Simulation summary

HISS run on Se vacancy with added 2 H near the interface of amorphous Al2O3 on monolayer WSe2, 1L-WSe2 side of interface 1, defect-interface separation 1.6 Å (remark: one site in one model; one charge is only metastable; includes a wider rearrangement of the stack; the same calculation in HSE06 missed its lab check) finished: (-2/-3) charge transition level above the VBM of monolayer WSe2 = 2.16 eV